Simulation summary

Task: estimate the r2SCAN+U result for Rb2LiUBr6 (Fm-3m).
Answer: net spin moment 0.30 Bohr magnetons per atom

Task: estimate the r2SCAN+rVV10 result for RbAgSbCl6 (P312).
Answer: net spin moment 0.00 Bohr magnetons per atom

Q: What does r2SCAN+rVV10 give for Cs2ReCl6 (Fm-3m)?
A: The net spin moment is 0.00 Bohr magnetons per atom.

Task: estimate the DFT (r2SCAN) result for Sc3Fe4P4 (Immm).
Answer: net spin moment 0.00 Bohr magnetons per atom

Task: estimate the r2SCAN+U result for NaTl2PuCl6 (P21/c).
Answer: net spin moment 0.50 Bohr magnetons per atom

Task: estimate the r2SCAN+U result for Gd2Ni2O5 (P4/mmm).
Answer: net spin moment 0.00 Bohr magnetons per atom

Q: What does r2SCAN+U give for ZnNi2O4 (P1)?
A: The net spin moment is 0.19 Bohr magnetons per atom.

Q: What does DFT (r2SCAN) give for Rb4KAg3F12 (I4/mmm)?
A: The net spin moment is 0.00 Bohr magnetons per atom.

Q: What does DFT (r2SCAN) give for GaNpO (Pmmn)?
A: The net spin moment is 1.44 Bohr magnetons per atom.

Q: What does DFT (r2SCAN) give for ZrTi2Al4 (I4/mmm)?
A: The net spin moment is 0.00 Bohr magnetons per atom.

Q: What does DFT (r2SCAN) give for KEuFeH6 (F-43m)?
A: The net spin moment is 0.67 Bohr magnetons per atom.

Q: What does DFT (r2SCAN) give for C15 ZrZn2?
A: The net spin moment is 0.37 Bohr magnetons per atom.
When it is measured, the saturation moment per atom is 0.04 μB (ground state).

Q: What does DFT (r2SCAN) give for LiCrZrS4 (Imma)?
A: The net spin moment is 0.00 Bohr magnetons per atom.

Q: What does r2SCAN+U give for YFe2O4 (C2/m)?
A: The net spin moment is 0.00 Bohr magnetons per atom.

Task: estimate the r2SCAN+rVV10 result for Ba3UVS6 (R-3c).
Answer: net spin moment 0.00 Bohr magnetons per atom

Q: What does r2SCAN+rVV10 give for BiIn2CrS6 (P21/m)?
A: The net spin moment is 0.00 Bohr magnetons per atom.

Task: estimate the DFT (r2SCAN) result for Cr3MnB4 (Pmm2).
Answer: net spin moment 0.00 Bohr magnetons per atom

Task: estimate the DFT (r2SCAN) result for Gd16Ir4In4O (F-43m).
Answer: net spin moment 0.61 Bohr magnetons per atom

Q: What does DFT (r2SCAN) give for ScMnFeB2 (I-4m2)?
A: The net spin moment is 0.00 Bohr magnetons per atom.

Q: What does DFT (r2SCAN) give for AmMoO6 (P21/c)?
A: The net spin moment is 0.19 Bohr magnetons per atom.

Q: What does DFT (r2SCAN) give for Sc6InSn (P4/mmm)?
A: The net spin moment is 0.57 Bohr magnetons per atom.

Q: What does DFT (r2SCAN) give for La2CoAgC (P4/mmm)?
A: The net spin moment is 0.00 Bohr magnetons per atom.

Q: What does DFT (r2SCAN) give for ScMnGe (P4/nmm)?
A: The net spin moment is 0.00 Bohr magnetons per atom.

Q: What does r2SCAN+rVV10 give for TlAcMnSe3 (P21/m)?
A: The net spin moment is 0.00 Bohr magnetons per atom.

Q: What does DFT (r2SCAN) give for NiRh4Cu (P4/mmm)?
A: The net spin moment is 0.46 Bohr magnetons per atom.

Q: What does DFT (r2SCAN) give for SrPdIO6 (C2)?
A: The net spin moment is 0.00 Bohr magnetons per atom.

Q: What does DFT (r2SCAN) give for YCoCuGe2 (I-4m2)?
A: The net spin moment is 0.32 Bohr magnetons per atom.

Q: What does DFT (r2SCAN) give for ScHf2Fe9 (R-3m)?
A: The net spin moment is 1.52 Bohr magnetons per atom.

Q: What does DFT (r2SCAN) give for Sc3Co8Zn (R3m)?
A: The net spin moment is 0.87 Bohr magnetons per atom.

Q: What does r2SCAN+rVV10 give for Ba5RhSb2 (Pbam)?
A: The net spin moment is 0.00 Bohr magnetons per atom.

Q: What does DFT (r2SCAN) give for Ba2CeRhO6 (Fm-3m)?
A: The net spin moment is 0.10 Bohr magnetons per atom.

Q: What does DFT (r2SCAN) give for YMoFe (R-3m)?
A: The net spin moment is 0.38 Bohr magnetons per atom.